formula  space group  system  theory  bulk elastic modulus [GPa]
tetragonal MgHgSn₂Sb₄  I4̄, #82  -  PET-OMAD-S (machine-learned potential)  43
trigonal NaInHfF₆  P312, #149  -  PET-OMat-S (machine-learned potential)  20
orthorhombic NdGeSi  Cmcm, #63  -  MACE-MPA-0 (machine-learned potential)  72
cubic Cs₄MoS₄  P4̄3m, #215  -  MACE-MPA-0 (machine-learned potential)  13
tetragonal Fe₅WSi₄  P4/mmm, #123  -  r2SCAN  289
tetragonal CaAg₆Sb₂  P4/mmm, #123  -  PBEsol  75
trigonal AlPSiS  P3m1, #156  -  LDA  37
Y4SeTe5  C2/m  on the lattice of Y4STe5  MACE-MPA-0 (machine-learned potential)  33